When SiH$_{3}$Cl* → SiH$_{2}$Cl* + H*, Ni/Si-terminated NiSi(111), 1.9 Me-amd nm⁻² precoverage (1.54 nm² cell, Me-amd: N,N'-dimethylacetamidinate) is calculated with harmonic transition-state theory on optB88-vdW//rev-vdW-DF2 (remark: the same calculation in rev-vdW-DF2 missed its lab check on clean surfaces' barriers; an adsorbed state may be short-lived; the layer rearranges into a higher form than its reference, and a lower one may exist; the search may have missed a lower arrangement of the layer; the barrier may be too low, as DFT didn't follow the whole path; getting through the layer probably has a higher barrier), the 200 °C forward rate constant, log10(k/s⁻¹) is 9.5, the 300 °C forward rate constant, log10(k/s⁻¹) is 9.8 and the 400 °C forward rate constant, log10(k/s⁻¹) is 10.1.
We ran LDA on layered hexagonal (held flat) ZnO with Na on 8.33% of the cation sites and Al on 8.33% of the cation sites (stress-free, one quasi-random Zn40Na4Al4O48 cell) (remark: not checked against measurements) and found that its a is 3.397 Å and its cell length c is 4.347 Å.
We ran r²SCAN+rVV10 on a surface Cu atom (bonded to 8 Cu, and to N of the adsorbate; 0.3 Å above the adsorbate-free surface's top heavy atom) beside intact adsorbed HfCp(NMe2)3 on clean Cu(100) (surface coverage 0.99 nm⁻²) and found that its minimum Cu–Cu bond length is 2.51 Å, its maximum Cu–Cu bond length is 2.70 Å and its bond length between surface Cu and adsorbate N is 2.28 Å.
When Ir-on-Ir(211) thermal ALD with the Ir(C$_{2}$H$_{4}$)$_{2}$(acac) half-cycle followed by the O$_{2}$ half-cycle (doses: 10 Pa for 2 s then 100 Pa for 10 s, with 5 s purges, acac: acetylacetonate) is calculated with a mean-field microkinetic model on rev-vdW-DF2 (worse than guessing on published processes) (remark: this model missed its lab check; every site acts as a step edge in the model; the model has no sink for the precursor's carbon, so any that stays limits growth; crowding rests on a rough rule; the precursor may go on decomposing, so the real window may end far lower; the film may be impure), the T$_{min}$ of the ALD window (scan range 50–400 °C) is 200 °C.